Within hybrid DFT (HSE06), missing O atom with H added, near the boundary of amorphous HfO₂ on amorphous InGa₃Zn₂O₈ (1.4 Å into the a-InGa₃Zn₂O₈ from interface 1) (remark: one site in one model; includes a wider rearrangement of the stack; the passivant doesn't stay bonded at the defect; not checked against measurements) is found to have a H binding energy at fixed charge state q = +1 (free-atom reference, positive = bound) of 3.30 eV. the reaction Ni(iPr-amd)2* → Ni(CH3CH(CH2)NC(CH3)NCH(CH3)CH3)(iPr-amd)* + H* on Al/Ni-terminated NiAl(110) precovered with 0.6 iPr-amd per nm² (1.64 nm² cell, iPr-amd: N,N'-diisopropylacetamidinate) was studied in optB88-vdW//rev-vdW-DF2 (remark: the same calculation in rev-vdW-DF2 missed its lab check on clean surfaces' barriers), where its energy of the activated complex relative to the reactant in the gas phase equals -0.97 eV. Fᵢ in rutile TiO₂ in P4₂/mnm (under the most favourable growth conditions for the dopant, Δμ_F = -2.72 eV relative to the elemental phase) was studied in r2SCAN with HSE06 band edges (remark: a lower state may be missing; the guest may have taken a host atom's site; not checked against measurements), where its defect formation energy ΔHD,q (q = +1, EF = EV) equals 1.12 eV and its formation energy with the Fermi level at midgap equals 2.81 eV. Within transition-state theory on optB88-vdW//r2SCAN+rVV10, the reaction [S]* + HfCp(OMe)3 → OMe* + [S]Hf(C5H5)(OMe)2 (HfCp(OMe)3 = (cyclopentadienyl)trimethoxohafnium) at a full inhibitor layer of butanethiol (bound by BuSH → C4H9* + S* + ½ H2; 2.7 per nm²) on bare tungsten(110) (1.48 nm² supercell, gas pressure 10 Pa) (remark: not checked against measurements; no saddle was found; the products lie above the transition state; with estimated vibrations) is found to have a log10 of the site-normalized net reaction rate in s⁻¹ at 150 °C, with competing channels neglected of -41.9, a log10 of the site-normalized net reaction rate in s⁻¹ at 250 °C, with competing channels neglected of -33.2 and a log10 of the site-normalized net reaction rate in s⁻¹ at 350 °C, with competing channels neglected of -27.4. The reaction GeH4(g) + H* → GeH3* + H2(g) (exchange with a surface group; the two bonds swap partners) at a surface Si atom on H-covered Si(001)-2×1, strained by +3.0% in its plane (2.51 nm² surface cell) was studied in transition-state theory on HSE06-D3(BJ)//r2SCAN+rVV10 (remark: not checked against measurements; a lower path may exist), where its log10(rate/s⁻¹) per free site from the gas at 1 Torr, 400 °C equals -13.1, its log10(rate/s⁻¹) per free site from the gas at 1 Torr, 600 °C equals -9.1, its log10(rate/s⁻¹) per free site from the gas at 1 Torr, 800 °C equals -6.6, its log10(rate/s⁻¹) per free site from the gas at 1 Torr, 1000 °C equals -4.8, its log₁₀ of the first-order rate constant for reaction from the adsorbed state, in s⁻¹, at 400 °C equals -6.1 and its log₁₀ of the first-order rate constant for reaction from the adsorbed state, in s⁻¹, at 600 °C equals -1.8. gaseous MoOClBr (name: bromochlorooxomolybdenum) was studied in binary-encounter-Bethe (BEB) theory on Hartree-Fock orbitals with an ωB97M-V threshold (remark: not checked against measurements; Hartree-Fock's electronic state may differ from DFT's), where its total cross section for ionization by electron impact at 70 eV equals 11.8 Å², its total cross section for ionization by electron impact at 100 eV equals 11.5 Å², its total cross section for ionization by electron impact at 200 eV equals 9.16 Å², its total cross section for ionization by electron impact at 500 eV equals 5.42 Å² and its total cross section for ionization by electron impact at 1000 eV equals 3.29 Å². WF6 adsorbed on methylated amorphous SiO₂ with 2.8 Si-CH₃/nm² and 1.4 OH/nm² (model of SiOCH) (1.45 nm² supercell, gas pressure 10 Pa) was studied in transition-state theory on HSE06-D3(BJ)//r2SCAN+rVV10 (remark: not checked against measurements; one patch of a glass that a learned potential made; the slab may have a lower form), where its common logarithm of the fraction of sites occupied by the intact molecule at equilibrium at 250 °C, disregarding reactions equals -7.0. the gas-phase ligand exchange HfCl4 + AlI3 → HfCl3I + AlClI2 was studied in ωB97X-D3(BJ), where its length of the newly formed Hf–I bond in the first product equals 2.65 Å, its Mayer's bond order for the new hafnium-iodine bond in the first-listed product equals 1.21 and its Hirshfeld atomic charge of hafnium in product 1 equals 0.59 e. Within r2SCAN+rVV10, Sc-doped polar orthorhombic (Pca2_1) Hf₀.₅Zr₀.₅O₂ with Sc on 6.25% of cation sites, compensating vacancies on 1.56% and uncompensated vacancies on 1.56% of the O sites (0 GPa, Hf₁₅Zr₁₅Sc₂O₆₂ quasirandom supercell, single configuration, single domain, 1-axis on the long axis, 3-axis on the polarization vector as defined from cubic fluorite) (remark: not checked against measurements) is found to have an elastic modulus C11 of 371 GPa, an elastic modulus C22 of 385 GPa, an elastic modulus C33 of 378 GPa, an elastic modulus C23 of 128 GPa, an elastic modulus C13 of 114 GPa and an elastic modulus C12 of 148 GPa. an Zn atom adsorbed on free-standing defective graphene with a tetravacancy, one C and its first-neighbour shell being absent (at its landing site) was studied in r2SCAN+rVV10 (remark: this method missed its lab check), where its out-of-plane distance from the center plane of the sheet equals 2.89 Å. Within DFT (r2SCAN), an O atom (bonded to 3 Ga; 2.86 Å from the defect) at interstitial H (charge +1; as a hydroxyl; nearest metals Ga at 2.2 Å, Zn at 2.4 Å, Zn at 2.5 Å, Zn at 2.6 Å and Ga at 2.7 Å) in amorphous Ga-Zn mixed oxide with a molar Ga-to-Zn ratio of 1:1 (remark: not checked against measurements; a learned potential made the glass; without the cell's charged background, about 0.2 eV higher per unit of positive charge; with the core hole its sign may differ) is found to have an initial-state ΔBE(O 1s) vs. the O mean in the defect-free film of 0.54 eV and an initial-state oxygen 1s core-electron binding energy minus that of the same atom without the defect of 0.21 eV. Cd solute atom at an Ga lattice site, coherent TB on (111), in GaAs in F4̄3m (rotational twin, charge state -1) was studied in r2SCAN (VASP), where its QTAIM charge of Cd in the site adjacent to the fault plane equals 0.5 e, its distance from Cd on the site closest to the fault plane to its nearest As neighbor equals 2.581 Å, its Cd off-site displacement (site nearest the fault plane) equals 0.01 Å, its net atomic charge of Cd from Bader analysis, far from the fault equals 0.5 e, its minimum Cd–As distance far from the fault plane equals 2.578 Å and its Cd off-site displacement (far from the fault plane) equals 0.00 Å. Within PBE0-D3(BJ)//ωB97X-D3(BJ), the gas-phase dissociative electron attachment e⁻ + Se(iPr)Cl → Se(iPr)⁻ + Cl (remark: not checked against measurements) is found to have a reaction threshold energy from thermochemistry at 0 K of 0.96 eV. A Zn atom (bonded to 4 O; 3.61 Å from the defect) at interstitial H (charge -1; as a hydroxyl; nearest metals Zn at 2.6 Å, In at 2.7 Å, In at 2.7 Å, Ga at 3.0 Å and Ga at 3.3 Å) in amorphous InGaZnO4 of low density (5.24 g/cm³) was studied in DFT (r2SCAN) (remark: such values missed their lab check; a learned potential made the glass; metals trap two of the electrons, and in HSE06 such forms are almost never as stable as charge +1; includes a lasting rearrangement of the glass), where its ⁶⁷Zn quadrupolar coupling constant C_Q equals 18.0 MHz and its asymmetry ηQ of the quadrupole coupling tensor equals 0.25. Within LAK on r2SCAN geometries, a Ga atom (bonded to 4 O; 3.90 Å from the defect) at interstitial H (charge -1; as a hydroxyl; nearest metals Ga at 2.4 Å, Ga at 2.5 Å, In at 2.6 Å, Ga at 2.7 Å and In at 2.9 Å) in amorphous In-Ga-Zn oxide (In:Ga:Zn = 1:4:1) (remark: such values missed their lab check; a learned potential made the glass; metals trap two of the electrons, and in HSE06 such forms are almost never as stable as charge +1; includes a lasting rearrangement of the glass) is found to have a C_Q(⁷¹Ga) of 21.6 MHz. gaseous NbF5(C2H4) (name: (ethylene)pentafluoroniobium) was studied in ωB97X-D3(BJ), where its max. bond angle F-Nb-F equals 166 °. an O vacancy holding one H in amorphous In-Zn oxide (In:Zn = 2:1) (mean over sites, Fermi level at the conduction band minimum, against ½O2 and ½H2) was studied in HISS (remark: a learned potential made the glass; not checked against measurements), where its defect formation energy, q = +1 equals 2.99 eV. Within PBE0-D3(BJ)//ωB97X-D3(BJ), the gas-phase dissociative electron attachment e⁻ + InMe2 → InMe + CH3⁻ (remark: not checked against measurements) is found to have a reaction threshold energy from thermochemistry at 0 K of 1.19 eV. Within r2SCAN+rVV10, the reaction SiH2Cl2(g) → SiH2Cl* + Cl* (dissociative adsorption) at two neighbouring top atoms (bare C and bare C) on otherwise H-covered 4H-SiC(000-1) (0.98 nm² cell) is found to have a Si-C bond length of the newly formed bond in the product of 1.87 Å and a Cl-C bond length of the newly formed bond in the product of 1.83 Å. the gas-phase dissociation SiH2(NMe3) → SiH(NMe3) + H was studied in r2SCAN-D4//ωB97X-D3(BJ) (remark: not checked against measurements), where its D_0 equals 3.17 eV. Fᵢ in AlIr in Pm3̄m (most favorable position, F surrounded by 2 Al and 2 Ir atoms, supplied by HF decomposition with H₂ evolution) was studied in RPBE on rescaled r2SCAN geometries (remark: not checked against measurements; the real crystal is probably full of vacancies, unlike this ideal one), where its heat of solution without zero-point correction equals 4.78 eV and its solution energy including r2SCAN zero-point energy equals 4.74 eV. Within DFT (r2SCAN), Al substituting for Si at the (011) twin boundary in C54 TiSi2 (0.88 solute atoms per nm², with a the shortest axis and c the longest) (remark: not checked against measurements; the solute's site lies off the boundary plane) is found to have a segregation energy relative to the equivalent site in bulk TiSi₂ (negative if bound), most stable site of 0.01 eV. Within r2SCAN on r2SCAN+rVV10 geometries, a 180° domain wall on the (010) plane of Pca2_1 Hf₀.₉₂₉La₀.₀₃₆Ta₀.₀₃₆O₂ (phase flip of the tetragonal pattern, polar layers coincident across the wall, Pbca-like local stacking, a single random decoration of 168 lattice sites) (remark: not checked against measurements) is found to have a domain wall formation energy per unit area of -45 mJ/m². Within a collision-limit estimate on ωB97M-V//PBE0-D3(BJ), the gas-phase reaction GeH2(NMe2)2 → GeH2(NMe2) + NMe2 (remark: not checked against measurements) is found to have a log10 of an upper bound on the high-pressure rate constant in s⁻¹ at 200 °C of -11.8, a log10 of an upper bound on the high-pressure rate constant in s⁻¹ at 300 °C of -6.2 and a log10 of an upper bound on the high-pressure rate constant in s⁻¹ at 400 °C of -2.3.